DFT results

| compound | case | theory | remark | result |
|---|---|---|---|---|
| hydroxyl-covered monoclinic HfO<sub>2</sub>(001) with a bridging OH density of 7.6 × 10¹⁴ cm⁻² | surface Hf atom (bonded to 6 O, and to F of the adsorbate; 1.1 Å below the adsorbate-free surface's top heavy atom) beside intact adsorbed MoF6, at a coverage of 0.95/nm² | HSE06 ΔSCF on r2SCAN+rVV10 geometries | its lab check passed, but had no case like this; at best metastable, as a reacted form is lower; less sure for a transition metal in a compound | Hf 4f7/2 CLS relative to the substrate component 0.51 eV |
| bare Al(111) slab | Hf atom (bonded to 3 N and 5 C) of intact adsorbed HfCp(NMe2)3, at a coverage of 0.91/nm² | r2SCAN ΔSCF on r2SCAN+rVV10 geometries | not checked against measurements; the hole is probably overscreened in this small cell; a charge-transfer final state, so the main line may lie higher; less sure for a transition metal in a compound | core-level Hf 4f7/2 binding-energy shift (relative to Hf bonded to 3 N and 5 C in gaseous HfCp(NMe2)3, after adding the adsorbate-free surface's work function) 0.17 eV; final-state (screening) part of the Hf 4f7/2 shift (relative to Hf bonded to 3 N and 5 C in gaseous HfCp(NMe2)3, after adding the adsorbate-free surface's work function) -1.88 eV |
| a-InGaZnO<sub>4</sub> with OH coverage of 6.9 nm⁻² | Hf atom (in C12H33HfN4; bonded to 4 N, and to 2 O of the surface) of reacted Hf(NEtMe)4 (turned into C12H33HfN4 (with H from the slab, on Ga and O)), at a coverage of 0.43/nm² | r2SCAN ΔSCF on r2SCAN+rVV10 geometries | not checked against measurements; one small patch, and a learned potential made the glass; the surface is metastable, as it has a lower form; other products may be lower; less sure for a transition metal in a compound | Hf 4f7/2 BE shift (ref. Hf bound to 4 N in gaseous TEMAH) 0.17 eV; Hf 4f7/2 ΔBE (initial state) relative to Hf bonded to 4 N in gaseous tetrakis(ethylmethylamino)hafnium 0.94 eV; final-state effect on the Hf 4f7/2 core-level binding-energy shift relative to Hf bonded to 4 N in gas-phase tetrakis(ethylmethylamido)hafnium (TEMAH) -0.77 eV |
| a-Al<sub>2</sub>O<sub>3</sub> with OH coverage of 7.2 nm⁻² | Hf atom (in C16H41HfN4; bonded to 4 N, and to O of the surface) of reacted Hf(NEt2)4 (turned into C16H41HfN4 (with H from the slab, on O)), at a coverage of 0.45/nm² | HSE06 ΔSCF on r2SCAN+rVV10 geometries | not checked against measurements; one small patch, and a learned potential made the glass; the surface is metastable, as it has a lower form; other products may be lower; less sure for a transition metal in a compound | core-level Hf 4f7/2 binding-energy shift (relative to Hf bonded to 4 N in gaseous Hf(NEt2)4) -0.02 eV |
| bare Mo(110) slab | Hf atom (bonded to 4 N) of intact adsorbed Hf(NEtMe)4, at a coverage of 0.65/nm² | RPBE ΔSCF on r2SCAN+rVV10 geometries | not checked against measurements; less sure for a transition metal in a compound | core-level Hf 4f7/2 binding-energy shift (relative to Hf bonded to 4 N in gaseous Hf(NEtMe)4, after adding the adsorbate-free surface's work function) -0.26 eV |
| W(110) with half a monolayer of O adsorbed at three-fold hollows in a (2×1) pattern | Hf atom (in C6H18HfN3; bonded to 3 N, and to 2 O of the surface) of the adsorbed product of the step Hf(NMe2)4 → Hf(NMe2)3* + NMe2*, at a coverage of 0.88/nm² | PBEsol ΔSCF on r2SCAN+rVV10 geometries | not checked against measurements; the product may have lower forms; less sure for a transition metal in a compound | ΔBE Hf 4f7/2 + φ (ref. Hf bonded to 4 N in gaseous Hf(NMe2)4, φ of the adsorbate-free surface) 0.55 eV |
| bare Si0.5Ge0.5(100), with buckled dimers (p(2×2)) | Hf atom (in C9H17HfN2; bonded to 2 N and 5 C, and to Ge of the surface) of reacted HfCp(NMe2)3 (split into C9H17HfN2 (on Ge) and C2H6N (on Si)), coverage 0.82 per nm² | r2SCAN ΔSCF on r2SCAN+rVV10 geometries | not checked against measurements; one random arrangement of the alloy; other products may be lower; less sure for a transition metal in a compound | core-level shift (CLS) of Hf 4f7/2 referenced to Hf with 3 N and 5 C bonded neighbors in the isolated HfCp(NMe2)3 molecule 0.05 eV; initial-state part of the Hf 4f7/2 shift (relative to Hf bonded to 3 N and 5 C in gaseous HfCp(NMe2)3) 1.62 eV; final-state (screening) part of the Hf 4f7/2 shift (relative to Hf bonded to 3 N and 5 C in gaseous HfCp(NMe2)3) -1.57 eV |
| hydroxylated monoclinic ZrO2(-111), with 4.5 bridging OH per nm² | Hf atom (in C10H10ClHf; bonded to Cl and 10 C, and to O of the surface) of reacted HfCp2Cl2 (split into C10H10ClHf (on O) and Cl (on Zr)), coverage 0.75 per nm² | r2SCAN ΔSCF on r2SCAN+rVV10 geometries | not checked against measurements; other products may be lower; less sure for a transition metal in a compound | core-level Hf 4f7/2 binding-energy shift (relative to Hf bonded to 2 Cl and 10 C in gaseous HfCp2Cl2) -0.64 eV; initial-state part of the Hf 4f7/2 shift (relative to Hf bonded to 2 Cl and 10 C in gaseous HfCp2Cl2) 0.17 eV; final-state (screening) part of the Hf 4f7/2 shift (relative to Hf bonded to 2 Cl and 10 C in gaseous HfCp2Cl2) -0.81 eV |